DFT results

The reaction O-SnI3* + H2O → O-SnI2(OH)* + HI (co-reactant's ligand exchange; following O-H* + SnI4 → O-SnI3* + HI; the grafted Sn is bonded to one O of the surface) on α-cristobalite SiO2(101) with 4.9 single silanols per nm² (1.63 nm² cell) was studied in r2SCAN+rVV10, where its change in outward dipole moment per cell from the pre-reaction to the post-reaction surface (any gaseous product removed) equals -0.07 e Å.